{"compound": "RbHgI3", "space_group": "Ama2, orthorhombic", "method": "r2SCAN+rVV10", "atomic volume [Å^3/atom]": 45.3}
{"compound": "Li4Tl", "space_group": "I4/m, tetragonal", "method": "r2SCAN", "calculated bandgap energy [eV]": 0.00}
{"compound": "Sb3Te", "space_group": "P-3m1, trigonal", "system": "without spin polarization", "method": "r2SCAN+rVV10", "formation energy [eV per atom]": 0.02}
{"compound": "Li4EuP2", "space_group": "R-3m, rhombohedral", "method": "r2SCAN", "atomic volume [Å^3/atom]": 17.2}